Calculated properties

| compound | system | theory | remark | O K-edge XAS onset shift vs. the same atom in the defect-free structure [eV] | O K-edge XANES centroid shift (same atom, with defect minus without) [eV] |
|---|---|---|---|---|---|
| underdense amorphous InGaZnO4 of density 4.75 g/cm³ | O atom (neighbours Ga at 1.88 Å (which has 4 O), Ga at 1.95 Å (4 O), Ga at 2.02 Å (4 O); 1.68 Å from the defect) at an O vacancy (charge +2; the missing O was bonded to 1 In and 2 Ga; nearest metals Ga at 1.9 Å, Ga at 2.0 Å, In at 2.4 Å, Ga at 3.3 Å and Ga at 3.5 Å) | r²SCAN with half a core hole | such values missed their lab check; a learned potential made the glass | 0.22 | -0.12 |